Computed values

Q: What does PBEsol give for CrCu3Te2Se2 (Cmm2)?
A: The mixing energy relative to CrCu3Se4 and CrCu3Te4 in the P-43m structure is 0.136 meV atom⁻¹, the polycrystalline Poisson's ratio ν (Hill average) is 0.290, the polycrystalline longitudinal elastic wave velocity vl is 3.127 km s⁻¹, the transverse sound velocity vt of the polycrystalline aggregate is 1.700 km s⁻¹ and the Debye temperature from elastic constants is 199.4 K.